compound	space group	system	theory	calculated VBM–CBM gap [eV]
Au$_4$Sn$_2$Bi$_3$(010) surface	C2/m	8.4 Å film	DFT-PBEsol	0.00